Q: What does r2SCAN+U give for CrF4Mg [C2/c]?
A: The μ_0M_s is 0.66 T.

Task: estimate the r2SCAN+rVV10 result for FrTlAs [P-1].
Answer: calculated fundamental gap including spin–orbit effects 0.00 eV